Simulation summary

At the DFT-r2SCAN level, monoclinic AsF₆K [C2/m] shows a calculated smallest direct gap of 6.659 eV.
At the PET-OMAD-S (machine-learned potential) level, tetragonal Ir₅Sc₄Ti [P4/mmm] (remark: without LO-TO splitting) shows a highest zone-center phonon frequency of 330 cm⁻¹.
At the DFT-PBEsol level, the point defect Te_Se in orthorhombic Cd₂OSe [Pnma] (25% Te substitution) shows a calculated gap between filled and empty levels of 0.000 eV.
At the r2SCAN+rVV10 level, the (001) surface of monoclinic Ca₄InPd [C2/c] (slab thickness = 11.2 Å) (remark: doubtful: it includes the strain energy of another functional's geometry) shows a surface energy of 0.8 J/m².
According to DFT-PBEsol, monoclinic Bi₂Cd₈CsP₄Rb [C2/m] has a density of 6.193 g/cm³, a mean distance to the nearest neighbour of 2.742 Å, a lattice constant a of 26.04 Å, a lattice constant b of 4.453 Å, a lattice constant c of 7.712 Å and a β of the conventional cell of 95.58 °.
According to DFT-PBEsol, the neutral point defect V_O in trigonal AtCsMnO₆ [P312] (simulation box of 27 atoms) has a net spin moment of the cell of 6.998 μB and a largest spin moment on one atom of 2.490 μB.
According to DFT-r2SCAN, In substituting for Ge (site 3 of 3) in Sr2Pt3ZnGe4 [C222] (1 in 12) has a substitution energy of 0.0 eV.
At the DFT-PBEsol level, a thin film exposing the (110) face of Si₂Y (~8 Å thick) shows a density of states within about 0.2 eV of the Fermi level of 0.442 states/eV per atom.
According to DFT (LDA), the (001) surface of orthorhombic CdTe [Pnma] (slab thickness = 11.5 Å) has a calculated smallest direct gap of 1.166 eV. Experimentally, bulk CdTe (F-43m) has a band gap of 1.5 eV (bulk).
According to WC, the (11-20) surface of trigonal In₃Pd₂ [P-3m1] (slab thickness = 9.1 Å) (remark: doubtful: it includes the strain energy of another functional's geometry) has a surface energy of 1.0 J/m².
At the HISS level, the (11-20) surface of SrUO4 [R-3m] (5.8 Å film) shows a calculated smallest direct gap of 4.107 eV.
According to DFT-r2SCAN, orthorhombic AsCs₂Na₈P₃Rb₂ [Fmm2] has a formation energy of -0.4 eV per atom.